According to DFT-r2SCAN, WMoC (Pnc2, #30) has a unit-cell edge length a of 5.217 angstrom, a unit-cell parameter b of 4.730 angstrom and a c of 6.064 angstrom.
At the DFT-PBE level, a neutral vacancy on the Sn sublattice in zinc-blende SnGe (32-atom cell) shows an average outward displacement of the defect's nearest neighbors of -0.506 angstrom and a maximum host-atom displacement of 0.506 angstrom.
According to DFT-PBE, the (11-20) surface of PbSnSTe (R3m, #160) (8.6 Å film) has an E_vac − E_CBM of 3.61 eV.
At the DFT (LDA) level, a Si-on-P substitution in a sheet of Fe2PCl (11.1% Si) (remark: doubtful: differences from other cells or methods may come from unequal k-meshes, smearings or other settings) shows a net spin magnetization integrated over the cell of 37.72 Bohr magnetons and a maximum spin magnetic moment on a single atom of 2.027 Bohr magnetons.
According to DFT-PBEsol, the (10-10) surface of Ni3Sn (P63/mmc) (9.1 Å film) has a surface formation energy of 1.58 J/m^2.
According to MACE-MPA-0 (machine-learned potential), VGeO4 (Cmmm, #65) (remark: without LO-TO splitting) has a highest-frequency Γ mode without LO–TO splitting of 726 cm⁻¹.
According to MACE-MPA-0 (machine-learned potential), a Nb-on-Mo substitution in molybdenum dinitride (P63/mmc, #194) (1 in 8) has an energy of substitution of -1.40 eV.
According to r2SCAN+D3(BJ), a 2D slab of SnPt2S2Se4 (C2, #5) (2 layers) has a nearest-neighbor distance averaged over all atoms of 2.465 angstrom, a thickness excluding van der Waals radii of 8.806 angstrom and an average interlayer spacing of 5.921 angstrom.